Relaxed structures from a DFT study of randomly placed V atoms on Rh sites in Rh (Fm-3m); 2.9 per 100 lattice sites

They can include metastable forms, forms that only their symmetry keeps from distorting, and reference structures, such as a clean host or a free molecule. Many lattices were held, and may come from another functional. Learned potentials proposed many of the starting structures, and made any amorphous part.

A periodic cell (202 Rh and 6 V atoms), relaxed in PBEsol with the lattice free:
208
Lattice="3.773 -9.4303 9.4344 3.7707 -7.5475 -11.3235 13.1996 5.6582 0.0023" pbc="T T T"
Rh 5.734 -7.566 -9.471
Rh 7.536 -5.679 -9.447
Rh 11.317 -5.659 -9.439
Rh 9.432 -3.778 -9.437
Rh 13.212 -3.794 -9.44
Rh 16.958 -3.791 -9.431
Rh 15.089 -1.9 -9.436
Rh 5.663 -9.431 -7.572
Rh 9.411 -9.431 -7.575
Rh 7.545 -7.571 -7.569
Rh 5.676 -5.671 -7.568
Rh 9.426 -5.665 -7.554
Rh 13.216 -5.661 -7.573
Rh 16.958 -5.665 -7.575
Rh 11.319 -3.775 -7.551
Rh 15.092 -3.808 -7.582
Rh 3.766 -7.551 -7.542
Rh 11.322 -7.547 -7.548
Rh 7.542 -3.763 -7.535
Rh 13.205 -1.892 -7.543
Rh 15.084 -0.007 -7.541
Rh 5.669 -11.322 -5.658
Rh 9.425 -11.319 -5.669
Rh 7.542 -9.431 -5.672
Rh 11.328 -9.432 -5.657
Rh 5.652 -7.551 -5.668
Rh 9.429 -7.549 -5.67
Rh 13.202 -7.543 -5.668
Rh 16.969 -7.543 -5.671
Rh 3.762 -5.671 -5.658
Rh 11.302 -5.661 -5.653
Rh 15.087 -5.657 -5.664
Rh 7.537 -5.649 -5.651
Rh 5.648 -3.775 -5.656
Rh 9.43 -3.776 -5.663
Rh 13.206 -3.772 -5.67
Rh 7.552 -1.896 -5.682
Rh 11.315 -1.885 -5.656
Rh 16.959 -3.774 -5.65
Rh 15.088 -1.853 -5.627
Rh 13.217 0.001 -5.635
Rh 15.089 1.861 -5.634
Rh 9.429 -13.208 -3.776
Rh 7.542 -11.319 -3.783
Rh 11.303 -11.31 -3.775
Rh 15.087 -11.326 -3.773
Rh 5.668 -9.445 -3.781
Rh 9.431 -9.433 -3.782
Rh 13.198 -9.437 -3.775
Rh 16.971 -9.437 -3.774
Rh 18.855 -7.554 -3.772
Rh 3.757 -7.52 -3.771
Rh 7.544 -7.549 -3.783
Rh 11.317 -7.546 -3.774
Rh 15.082 -7.549 -3.782
Rh 5.654 -5.654 -3.773
Rh 9.431 -5.66 -3.774
Rh 13.201 -5.656 -3.78
Rh 16.973 -5.664 -3.778
Rh 3.759 -3.774 -3.76
Rh 7.534 -3.766 -3.769
Rh 11.305 -3.783 -3.775
Rh 15.089 -3.768 -3.777
Rh 9.423 -1.884 -3.77
Rh 13.222 -1.866 -3.778
Rh 7.542 0.018 -3.763
Rh 11.313 0 -3.766
V 15.078 -0.014 -3.786
Rh 13.222 1.866 -3.763
Rh 5.65 -1.875 -3.748
Rh 9.442 -15.109 -1.888
Rh 7.529 -13.19 -1.886
Rh 11.316 -13.206 -1.892
Rh 15.098 -13.211 -1.909
Rh 5.654 -11.32 -1.887
Rh 9.425 -11.324 -1.89
Rh 13.199 -11.327 -1.891
Rh 16.975 -11.327 -1.888
Rh 7.545 -9.434 -1.888
Rh 11.312 -9.43 -1.883
Rh 15.081 -9.436 -1.891
Rh 18.86 -9.442 -1.881
Rh 16.969 -7.553 -1.886
Rh 5.659 -7.542 -1.89
Rh 9.431 -7.547 -1.887
Rh 13.201 -7.544 -1.886
Rh 3.751 -5.666 -1.917
Rh 7.553 -5.674 -1.891
Rh 11.318 -5.657 -1.887
Rh 15.087 -5.656 -1.89
Rh 1.906 -3.767 -1.894
Rh 9.423 -3.767 -1.884
Rh 13.209 -3.769 -1.891
Rh 16.975 -3.77 -1.89
Rh 5.634 -3.748 -1.88
V 3.768 -1.95 -1.926
Rh 7.538 -1.878 -1.886
Rh 11.326 -1.907 -1.897
Rh 15.081 -1.858 -1.905
Rh 5.615 -0.017 -1.867
Rh 9.402 0.018 -1.878
Rh 13.202 -0.01 -1.899
Rh 11.318 1.881 -1.883
Rh 13.198 3.77 -1.886
Rh 7.541 -15.091 0
Rh 9.425 -13.206 -0.001
Rh 7.541 -11.317 0.004
Rh 11.313 -11.325 0
Rh 15.075 -11.297 0.013
Rh 5.657 -9.429 -0.005
Rh 9.429 -9.436 0.002
Rh 13.196 -9.432 0.001
Rh 16.973 -9.438 0.006
Rh 3.774 -7.534 -0.007
Rh 7.549 -7.55 0
Rh 11.316 -7.542 0.002
Rh 15.084 -7.546 -0.002
Rh 18.856 -7.55 0.012
Rh 5.67 -5.652 0.008
Rh 9.431 -5.653 -0.001
Rh 13.206 -5.656 0.002
Rh 16.974 -5.664 -0.002
Rh 7.539 -3.773 0.001
Rh 11.317 -3.767 -0.002
Rh 15.091 -3.782 0.007
Rh 3.765 -3.745 -0.012
Rh 1.985 -1.851 0.006
Rh 5.552 -1.857 -0.006
Rh 9.414 -1.876 0.002
Rh 13.2 -1.884 0
Rh 0.022 -0.015 0.002
Rh 7.519 0.014 -0.014
Rh 11.296 0.02 0.033
Rh 15.08 0.006 -0.001
V 3.777 0.108 0.001
Rh 5.665 1.878 -0.006
Rh 9.418 1.886 0
Rh 13.179 1.878 0.016
Rh 11.324 3.746 0.019
Rh 7.544 -13.211 1.894
Rh 5.656 -11.304 1.882
Rh 9.423 -11.322 1.894
Rh 13.2 -11.319 1.887
Rh 7.546 -9.43 1.893
Rh 11.31 -9.428 1.892
Rh 15.072 -9.431 1.88
Rh 16.974 -7.55 1.894
Rh 5.66 -7.545 1.886
Rh 9.433 -7.543 1.89
Rh 13.199 -7.543 1.893
Rh 3.768 -5.666 1.89
Rh 7.553 -5.668 1.884
Rh 11.318 -5.656 1.892
Rh 15.09 -5.66 1.889
Rh 9.429 -3.766 1.887
Rh 13.204 -3.77 1.892
Rh 16.972 -3.77 1.887
Rh 1.903 -3.745 1.869
Rh 5.632 -3.747 1.875
V 3.767 -1.941 1.929
Rh 7.526 -1.9 1.897
Rh 11.309 -1.881 1.885
Rh 15.096 -1.896 1.883
Rh 5.603 -0.025 1.856
Rh 9.437 0.022 1.883
Rh 13.169 0.009 1.882
V 11.331 1.895 1.912
Rh 3.763 -3.751 3.747
Rh 7.542 -11.317 3.782
Rh 5.659 -9.438 3.782
Rh 9.429 -9.43 3.785
Rh 13.203 -9.426 3.78
Rh 3.777 -7.542 3.775
Rh 7.534 -7.537 3.758
Rh 11.313 -7.545 3.783
Rh 15.099 -7.546 3.765
Rh 5.655 -5.653 3.773
Rh 9.434 -5.658 3.778
Rh 13.201 -5.662 3.785
Rh 16.965 -5.668 3.768
Rh 7.541 -3.771 3.771
Rh 11.316 -3.76 3.766
Rh 15.085 -3.775 3.78
Rh 9.426 -1.883 3.774
Rh 13.198 -1.88 3.772
Rh 11.312 0.025 3.753
Rh 15.085 0.003 3.772
Rh 7.545 -5.646 5.647
Rh 5.673 -11.323 5.687
Rh 7.548 -9.454 5.683
Rh 5.671 -7.55 5.666
Rh 9.445 -7.551 5.689
Rh 13.183 -7.548 5.688
Rh 3.776 -5.675 5.672
Rh 11.314 -5.687 5.69
Rh 15.08 -5.648 5.671
Rh 9.431 -3.78 5.663
Rh 13.199 -3.78 5.665
Rh 16.972 -3.773 5.653
Rh 11.315 -1.903 5.669
Rh 15.082 -1.884 5.657
V 11.317 -7.531 7.535
Rh 15.108 -3.75 7.542
Rh 5.721 -9.461 7.578
Rh 7.55 -7.567 7.57
Rh 3.774 -7.542 7.554
Rh 9.445 -5.684 7.551
Rh 13.182 -5.684 7.554

A periodic cell (202 Rh and 6 V atoms), relaxed in PBEsol with the lattice free:
208
Lattice="3.7767 -7.5459 -11.3244 -11.3174 3.7784 -7.5489 7.5442 11.3223 -3.78" pbc="T T T"
Rh -1.89 3.79 -20.768
Rh 0.007 5.664 -20.767
Rh -5.666 -1.872 -18.88
Rh -3.761 0.004 -18.876
Rh -1.883 1.895 -18.871
Rh -3.769 3.777 -18.873
Rh 0.014 3.773 -18.889
Rh -1.876 5.662 -18.88
Rh 1.879 5.677 -18.852
Rh 0.002 7.558 -18.874
Rh -5.654 -3.772 -16.988
Rh -7.543 -1.883 -16.986
Rh -3.766 -1.889 -16.985
Rh -5.653 0.004 -16.985
Rh -1.894 -0.001 -16.969
Rh -3.761 1.891 -16.987
Rh 0.003 1.889 -16.998
Rh 3.776 1.889 -16.993
Rh -1.873 3.781 -16.992
Rh 1.89 3.776 -16.991
Rh 5.653 3.778 -16.995
Rh -3.772 5.666 -16.989
Rh 0.006 5.669 -16.987
Rh 3.776 5.671 -16.987
Rh -1.896 7.556 -16.999
Rh 1.891 7.559 -16.985
Rh 0.004 9.445 -16.985
Rh -3.766 -3.78 -15.109
Rh 0.001 -3.77 -15.102
Rh -5.653 -1.882 -15.096
Rh -1.888 -1.871 -15.077
Rh 1.89 -1.893 -15.108
Rh -7.553 0.007 -15.113
Rh -3.771 0.004 -15.096
Rh 0.018 -0.001 -15.118
Rh 3.773 -0.002 -15.103
Rh -5.65 1.892 -15.101
Rh -1.881 1.889 -15.095
Rh 1.886 1.895 -15.102
Rh 5.661 1.891 -15.101
Rh -3.768 3.795 -15.116
Rh 0.005 3.78 -15.096
Rh 3.774 3.781 -15.101
Rh 7.549 3.777 -15.105
Rh -1.873 5.661 -15.113
Rh 1.885 5.69 -15.08
Rh 5.659 5.667 -15.1
Rh 0.013 7.548 -15.078
Rh -3.765 7.556 -15.098
Rh 3.746 7.562 -15.073
Rh -1.875 9.44 -15.098
Rh 1.904 9.436 -15.114
Rh -0.011 -5.658 -13.201
Rh -1.877 -3.768 -13.225
Rh 1.892 -3.771 -13.22
Rh -3.776 -1.86 -13.181
Rh 0.002 -1.887 -13.209
Rh 3.779 -1.875 -13.205
Rh -9.421 0.01 -13.204
Rh -5.633 0.019 -13.201
Rh -1.907 -0.002 -13.188
Rh 1.883 0 -13.215
Rh 5.662 0.001 -13.215
Rh -7.524 1.882 -13.207
Rh -3.768 1.873 -13.187
Rh -0.001 1.893 -13.208
Rh 3.773 1.893 -13.215
Rh 7.547 1.886 -13.208
Rh -5.651 3.778 -13.208
Rh -1.897 3.76 -13.223
Rh 1.885 3.784 -13.213
Rh 5.677 3.763 -13.211
Rh 9.432 3.777 -13.213
Rh -3.758 5.67 -13.208
Rh 0.018 5.694 -13.206
Rh 3.757 5.689 -13.219
Rh 7.542 5.664 -13.214
V 1.888 7.536 -13.219
Rh -5.66 7.554 -13.219
Rh -1.878 7.573 -13.196
Rh 5.65 7.555 -13.218
Rh -3.753 9.436 -13.193
Rh 0.01 9.427 -13.209
Rh -1.884 11.318 -13.198
Rh 1.873 9.417 -11.354
V -1.893 9.491 -11.38
Rh 1.889 -5.66 -11.33
Rh 0.012 -3.783 -11.322
Rh 3.779 -3.773 -11.329
Rh -1.914 -1.864 -11.314
Rh 1.888 -1.888 -11.326
Rh 5.668 -1.887 -11.326
Rh -7.54 0.004 -11.316
V -3.759 0.001 -11.335
Rh -0.002 0.002 -11.321
Rh 3.773 -0.002 -11.329
Rh -9.435 1.915 -11.347
Rh -5.636 1.862 -11.313
Rh -1.896 1.871 -11.332
Rh 1.885 1.892 -11.322
Rh 5.655 1.889 -11.326
Rh -7.553 3.791 -11.327
Rh -3.773 3.779 -11.318
Rh 0.017 3.798 -11.319
Rh 3.77 3.784 -11.331
Rh 7.548 3.773 -11.32
Rh -5.661 5.667 -11.338
Rh -1.882 5.675 -11.31
Rh 1.887 5.677 -11.343
Rh 5.656 5.665 -11.33
Rh 9.428 5.669 -11.328
Rh 3.744 7.545 -11.34
Rh -3.692 7.582 -11.3
Rh -0.04 7.571 -11.317
Rh 7.537 7.559 -11.332
Rh -5.64 9.435 -11.319
Rh -3.753 11.31 -11.326
Rh 0 11.319 -11.322
Rh -1.882 13.211 -11.328
Rh -0.007 -1.895 -9.452
Rh -1.901 0.012 -9.45
Rh 3.786 1.883 -9.452
Rh -0.01 5.698 -9.454
Rh -3.704 9.42 -9.47
Rh -0.063 9.411 -9.471
Rh 3.747 9.43 -9.453
Rh -1.877 11.307 -9.467
Rh 1.89 11.356 -9.456
Rh 0.02 13.209 -9.463
Rh 1.891 -3.771 -9.436
Rh -3.789 -1.876 -9.444
Rh 3.773 -1.882 -9.435
Rh -5.653 0.004 -9.432
Rh 1.881 0.003 -9.435
Rh 5.658 -0.001 -9.437
Rh -7.525 1.884 -9.423
Rh -3.79 1.876 -9.449
Rh -0.012 1.889 -9.434
Rh -5.665 3.735 -9.416
Rh 1.899 3.745 -9.416
Rh -9.427 3.777 -9.438
Rh -1.886 3.78 -9.436
Rh 5.657 3.777 -9.443
Rh -7.523 5.663 -9.426
Rh -3.756 5.676 -9.44
Rh 3.765 5.664 -9.443
Rh 7.546 5.666 -9.436
V -1.894 7.497 -9.379
Rh -5.641 7.554 -9.448
Rh 1.875 7.562 -9.447
Rh 5.669 7.558 -9.431
Rh -7.537 9.437 -9.441
Rh -1.878 -1.888 -7.551
Rh -3.796 0.017 -7.558
Rh -7.526 3.752 -7.551
Rh -5.654 5.663 -7.56
Rh -1.872 5.689 -7.567
Rh 1.878 5.659 -7.555
Rh 5.648 5.659 -7.565
Rh -0.019 7.549 -7.573
Rh 3.77 7.548 -7.558
Rh -3.754 7.553 -7.579
Rh 7.547 7.553 -7.552
Rh -1.883 9.422 -7.576
Rh 5.659 9.444 -7.557
Rh -0.007 11.32 -7.564
Rh 3.775 11.326 -7.562
Rh 1.886 13.205 -7.561
Rh 1.887 -1.878 -7.549
Rh 0.004 0.024 -7.515
Rh 3.774 0.001 -7.547
V -5.643 1.906 -7.544
Rh -1.874 1.889 -7.534
Rh 1.865 1.888 -7.529
Rh 5.659 1.89 -7.549
Rh -3.786 3.763 -7.545
Rh -0.01 3.755 -7.532
Rh 3.772 3.776 -7.547
Rh 1.884 9.422 -7.538
Rh 0.002 -1.88 -5.661
Rh -1.877 0.021 -5.667
Rh 1.865 0.027 -5.668
Rh -3.79 1.888 -5.687
V -0.004 1.891 -5.663
Rh 3.773 1.89 -5.667
Rh -5.654 3.758 -5.687
Rh 1.863 3.758 -5.667
Rh -3.789 5.669 -5.673
Rh -0.003 5.654 -5.664
Rh 3.79 5.672 -5.662
Rh -1.888 7.546 -5.668
Rh 1.899 7.543 -5.652
Rh 5.663 7.546 -5.664
Rh 3.772 9.441 -5.673
Rh 7.55 9.421 -5.657
Rh 5.663 11.327 -5.679
Rh -1.878 3.737 -5.646
Rh 0 0.024 -3.797
Rh -1.856 1.887 -3.782
Rh 1.874 1.887 -3.795
Rh 0.006 3.751 -3.797
Rh 3.778 3.774 -3.778
Rh 1.887 5.658 -3.783
Rh 3.777 7.549 -3.777
Rh 5.644 9.45 -3.782
Rh 0.002 1.89 -1.894
Rh 1.89 3.773 -1.892
Rh -0.001 -0.002 -0.006

A periodic cell (202 Rh and 6 V atoms), relaxed in PBEsol with the lattice free:
208
Lattice="-0.0016 7.5427 11.3206 0 -11.3147 7.5472 15.0998 -0.001 -0.0016" pbc="T T T"
Rh 0.007 -0.01 0.006
Rh 3.772 -0.013 0.019
Rh 11.325 -0.005 0.004
V 3.819 -1.894 1.832
Rh 0 -1.889 1.926
Rh 7.55 -1.887 1.892
Rh 11.349 -1.891 1.908
Rh 1.902 -0.059 1.908
Rh 5.641 -0.022 1.891
Rh 9.44 -0.007 1.887
Rh 13.221 -0.024 1.907
Rh 3.743 -0.064 3.746
Rh 5.677 -5.647 3.771
Rh 7.547 -3.774 3.773
Rh 11.355 -3.76 3.771
Rh -0.001 -3.749 3.771
Rh 3.748 -3.714 3.753
V 1.824 -1.888 3.826
Rh 5.64 -1.887 3.758
Rh 9.441 -1.887 3.775
V 13.222 -1.892 3.767
Rh 0.002 -0.028 3.774
Rh 7.546 0 3.771
Rh 11.351 -0.019 3.773
Rh 1.902 1.884 3.77
Rh 5.676 1.874 3.77
Rh 9.428 1.893 3.769
Rh 13.19 1.885 3.771
Rh 1.884 -3.76 5.638
Rh -0.001 -1.887 5.621
Rh 3.753 -1.885 5.644
Rh 11.345 -1.886 5.637
Rh 1.884 -0.015 5.637
Rh 13.217 -0.023 5.64
Rh 1.891 -7.561 5.652
Rh 5.657 -7.545 5.656
Rh 9.426 -7.544 5.672
Rh 13.22 -7.543 5.659
Rh 3.769 -5.662 5.671
Rh 7.546 -5.652 5.662
Rh 11.331 -5.655 5.658
Rh 0.002 -5.65 5.658
Rh 5.653 -3.762 5.655
Rh 9.447 -3.773 5.654
Rh 13.217 -3.736 5.653
Rh 7.563 -1.886 5.668
Rh 5.653 -0.008 5.657
Rh 9.444 0 5.658
Rh 0.002 1.882 5.655
Rh 3.771 1.892 5.666
Rh 7.546 1.88 5.662
Rh 11.327 1.88 5.662
Rh 9.438 3.771 5.659
Rh 13.218 3.77 5.657
Rh 1.885 -9.444 7.527
Rh 9.44 -9.434 7.545
Rh 13.207 -9.422 7.546
Rh 0.007 -7.544 7.543
Rh 3.77 -7.548 7.544
Rh 7.549 -7.544 7.543
Rh 11.321 -7.545 7.541
Rh 5.667 -5.659 7.53
Rh 9.44 -5.655 7.547
Rh 13.207 -5.668 7.539
Rh 0.002 -3.768 7.546
Rh 3.771 -3.777 7.546
Rh 7.551 -3.777 7.547
Rh 11.324 -3.771 7.543
Rh 1.898 -1.877 7.547
Rh 3.776 0.001 7.54
Rh 7.55 0.003 7.544
Rh 11.326 -0.003 7.542
Rh 15.094 -0.003 7.542
Rh 5.66 1.89 7.54
Rh 9.439 1.89 7.543
Rh 0.003 3.779 7.542
Rh 3.774 3.778 7.545
Rh 7.55 3.772 7.545
Rh 11.321 3.771 7.546
Rh 5.667 -9.435 7.563
Rh 1.883 -5.653 7.574
Rh 5.67 -1.891 7.556
Rh 9.427 -1.888 7.559
Rh 13.202 -1.888 7.565
Rh 1.88 1.887 7.566
Rh 13.217 1.897 7.553
Rh 3.767 -9.437 9.432
Rh 7.561 -9.419 9.427
Rh 11.326 -9.436 9.427
Rh 15.094 -9.428 9.431
Rh 5.654 -7.547 9.43
Rh 9.436 -7.544 9.43
Rh 13.221 -7.546 9.434
Rh 7.542 -5.661 9.435
Rh 11.327 -5.665 9.435
Rh 5.655 -3.781 9.435
Rh 9.439 -3.776 9.439
Rh 13.217 -3.787 9.421
Rh -0.002 -1.89 9.435
Rh 3.773 -1.894 9.434
Rh 7.548 -1.89 9.429
Rh 11.323 -1.887 9.434
Rh 1.896 0.001 9.424
Rh 5.663 0.003 9.431
Rh 9.426 0.003 9.421
Rh 13.212 -0.002 9.429
Rh 3.782 1.876 9.422
Rh 7.546 1.891 9.437
Rh 11.325 1.882 9.436
Rh 15.094 1.887 9.441
Rh 1.884 3.769 9.44
Rh 5.661 3.772 9.439
Rh 9.439 3.764 9.437
Rh 13.211 3.776 9.426
Rh 3.768 5.66 9.432
Rh 7.563 5.659 9.423
Rh 11.321 5.658 9.441
Rh 15.09 5.663 9.422
Rh 1.887 -7.531 9.454
Rh 0.021 -5.659 9.457
Rh 3.757 -5.661 9.458
Rh 1.885 -3.791 9.456
Rh 0.02 -7.533 11.322
Rh 3.752 -7.536 11.322
Rh 7.541 -7.549 11.322
Rh 11.329 -7.548 11.321
V 1.886 -5.67 11.315
Rh 5.653 -5.664 11.323
Rh 9.436 -5.667 11.318
Rh 13.218 -5.653 11.324
Rh 0.017 -3.788 11.327
Rh 3.753 -3.789 11.324
Rh 7.543 -3.771 11.32
Rh 11.331 -3.77 11.323
Rh 1.881 -1.885 11.315
Rh 5.68 -1.876 11.304
Rh 9.444 -1.887 11.316
Rh 13.195 -1.857 11.334
Rh 3.768 -0.002 11.324
Rh 7.553 0 11.318
Rh 11.344 0.001 11.341
Rh 15.079 -0.009 11.341
Rh 1.881 1.89 11.307
Rh 5.655 1.886 11.328
Rh 9.444 1.882 11.323
Rh 13.215 1.855 11.331
Rh 0.001 3.775 11.334
Rh 3.774 3.782 11.34
Rh 7.543 3.772 11.322
Rh 11.327 3.767 11.328
Rh 1.915 5.65 11.334
Rh 5.637 5.658 11.339
Rh 9.422 5.656 11.304
Rh 13.206 5.655 11.306
Rh 7.543 7.538 11.32
Rh 1.885 -7.523 13.187
Rh 5.656 -7.536 13.207
Rh 0.023 -5.651 13.191
Rh 3.751 -5.654 13.188
Rh 7.546 -5.655 13.203
Rh 11.326 -5.652 13.21
Rh 1.892 -3.78 13.204
Rh 5.651 -3.77 13.206
Rh 9.427 -3.78 13.205
Rh 13.222 -3.773 13.209
Rh 0.003 -1.876 13.213
Rh 3.746 -1.887 13.223
Rh 7.548 -1.885 13.208
Rh 11.344 -1.864 13.208
Rh 1.877 -0.016 13.228
Rh 5.652 0.002 13.206
Rh 9.442 -0.002 13.206
V 13.222 0.02 13.201
Rh 3.761 1.892 13.214
Rh 7.566 1.873 13.201
Rh 11.346 1.87 13.204
Rh 15.071 1.859 13.21
Rh 1.915 3.848 13.235
Rh 5.636 3.786 13.21
Rh 9.428 3.783 13.208
Rh 13.22 3.789 13.225
Rh 1.885 -5.655 15.102
Rh 5.682 -5.665 15.114
Rh 9.442 -5.653 15.095
Rh 13.191 -5.664 15.106
Rh 3.752 -3.754 15.091
Rh 7.543 -3.769 15.092
Rh 11.331 -3.76 15.09
Rh 0.021 -3.744 15.085
V 1.888 -1.881 15.105
Rh 5.652 -1.881 15.087
Rh 9.441 -1.876 15.092
Rh 13.223 -1.866 15.065
Rh -0.002 -0.003 15.086
Rh 3.744 -0.007 15.091
Rh 7.546 0.003 15.095
Rh 11.348 0.003 15.073
Rh 1.893 1.885 15.087
Rh 9.433 1.873 15.099
Rh 13.193 1.861 15.078
Rh 3.755 -1.876 16.941
Rh 5.653 -3.77 16.982
Rh 9.439 -3.762 16.975
Rh 13.217 -3.772 16.992
Rh 1.885 -3.749 16.96
Rh 0.018 -1.885 16.956
Rh 7.538 -1.891 16.98
Rh 11.33 -1.882 16.972
